Simulation summary

Within PBE, Hg4 Sb1 in R-3m (at 3 gigapascals) is found to have an electronic density of states near the Fermi level (within about 0.2 eV) of 0.366 states/eV per atom.

Within MACE-MPA-0 (machine-learned potential), MoFeB in P-62m is found to have a C44 of 182.4 GPa, a Voigt-Reuss-Hill Poisson ratio ν_VRH of 0.297, a longitudinal acoustic velocity (polycrystalline average) of 6.960 km s⁻¹, an aggregate shear-wave velocity VS of 3.737 km s⁻¹ and a θD from elastic constants of 572.0 K.

Within PET-OMAD-S (machine-learned potential), Lu2 Ni12 P7 in P-6 is found to have an atomic volume of 11.9 Å3/atom.

Within PBE, Mn6InGaC2 in P4/mmm is found to have a lattice parameter a of 3.855 Å, a cell length c of 7.852 Å, a ρ of 7.660 g/cc and a mean distance to the closest neighbouring atom of 2.088 Å.

cubic SnTe was studied in PW91 (remark: doubtful: it includes the strain energy of another functional's geometry), where its relative energy vs. the Cmcm polymorph equals -43.29 meV atom⁻¹.

Within HSE06, a sheet of HfSnS2Se2 (+1% uniaxial strain in its plane, at right angles to a shortest lattice vector) (remark: doubtful) is found to have a valence band maximum below the vacuum level of 6.61 eV.

2H-CuInO2 in P6_3/mmc (-1.6% isotropic strain within the (11-20) plane) was studied in PBE, where its lattice strain Δd/d0 of the (11-20) planes equals 1.682 %.

Within r2SCAN, As1 In3 P2 in P3m1 (-1% isotropic strain within the (0001) plane) is found to have a lattice strain Δd/d0 of the (0001) planes of 0.580 %.